Calculated properties

Q: What does PBEsol give for cubic InPtZrLi in #216?
A: The lowest q = 0 optical phonon frequency ν_opt (minus sign if imaginary) is 148.2 1/cm, the orientationally averaged electronic relative permittivity ε_r,∞ is 18.05, the long-wavelength refractive index n_∞ averaged over polarisation directions is 4.248 and the optical birefringence (extraordinary minus ordinary) is 0.000.

Task: estimate the r2SCAN result for LuFCl2 in C2/c (at 16 GPa).
Answer: lowest q = 0 optical phonon frequency ν_opt (minus sign if imaginary) 102.8 1/cm, orientationally averaged electronic relative permittivity ε_r,∞ 3.665 and long-wavelength refractive index n_∞ averaged over polarisation directions 1.915

Task: estimate the PBEsol result for monoclinic Sc2Na2SeTe3 in #5.
Answer: lowest q = 0 optical phonon frequency ν_opt (minus sign if imaginary) 37.76 1/cm, orientationally averaged electronic relative permittivity ε_r,∞ 6.139 and long-wavelength refractive index n_∞ averaged over polarisation directions 2.478

Q: What does PBEsol give for monoclinic AgBaAsSe3 in #11?
A: The lowest q = 0 optical phonon frequency ν_opt (minus sign if imaginary) is -38.98 1/cm.

Task: estimate the r2SCAN result for trigonal PtAgKF6 in #149 (on the lattice of RbAgPtF6).
Answer: lowest q = 0 optical phonon frequency ν_opt (minus sign if imaginary) 30.71 1/cm, orientationally averaged electronic relative permittivity ε_r,∞ 2.213, long-wavelength refractive index n_∞ averaged over polarisation directions 1.488 and optical birefringence (extraordinary minus ordinary) -0.130

Task: estimate the r2SCAN+D3(BJ) result for trigonal TiCsO6I in #149 (-2% biaxial strain in the (0001) plane).
Answer: lowest q = 0 optical phonon frequency ν_opt (minus sign if imaginary) 57.55 1/cm, orientationally averaged electronic relative permittivity ε_r,∞ 3.308, long-wavelength refractive index n_∞ averaged over polarisation directions 1.819 and optical birefringence (extraordinary minus ordinary) -0.312

Q: What does PET-OMat-S (machine-learned potential) give for tetragonal RuBaAs in #129 (-1% biaxial strain in the (001) plane)?
A: The lowest q = 0 optical phonon frequency ν_opt (minus sign if imaginary) is 60.56 1/cm.

Q: What does rVV10 give for triclinic Lu2IClBr4 in #1?
A: The lowest q = 0 optical phonon frequency ν_opt (minus sign if imaginary) is 40.56 1/cm.

Q: What does r2SCAN+D3(BJ) give for tetragonal AlBiO2S in #99?
A: The lowest q = 0 optical phonon frequency ν_opt (minus sign if imaginary) is 132.2 1/cm, the orientationally averaged electronic relative permittivity ε_r,∞ is 6.257, the long-wavelength refractive index n_∞ averaged over polarisation directions is 2.501 and the optical birefringence (extraordinary minus ordinary) is -0.400.

Task: estimate the PBEsol result for monoclinic SnHgAgCuSe2Te2 in #5.
Answer: lowest q = 0 optical phonon frequency ν_opt (minus sign if imaginary) 24.13 1/cm

Q: What does PBEsol give for hexagonal In2C in #194?
A: The lowest q = 0 optical phonon frequency ν_opt (minus sign if imaginary) is 34.65 1/cm.

Task: estimate the PET-MAD-S 1.6 (machine-learned potential) result for tetragonal ZnAu2Y3 in #123.
Answer: lowest q = 0 optical phonon frequency ν_opt (minus sign if imaginary) 47.91 1/cm

Q: What does MEAM (force field) give for monoclinic Fe3Mn2 in #12?
A: The lowest q = 0 optical phonon frequency ν_opt (minus sign if imaginary) is 112.5 1/cm.

Q: What does PBEsol give for ScGaZnO4 in R3m (+1.5% biaxial strain in the (0001) plane, other dimensions held)?
A: The lowest q = 0 optical phonon frequency ν_opt (minus sign if imaginary) is 102.6 1/cm, the orientationally averaged electronic relative permittivity ε_r,∞ is 4.508, the long-wavelength refractive index n_∞ averaged over polarisation directions is 2.123 and the optical birefringence (extraordinary minus ordinary) is -0.021.

Task: estimate the LDA result for NiAs-type niobium monosulfide (+3% biaxial strain in the (10-10) plane, other dimensions held).
Answer: lowest q = 0 optical phonon frequency ν_opt (minus sign if imaginary) 124.0 1/cm

Task: estimate the PBEsol result for monoclinic CdCu2SiSeTe3 in #8 (-3% uniaxial strain along [100]).
Answer: lowest q = 0 optical phonon frequency ν_opt (minus sign if imaginary) 41.29 1/cm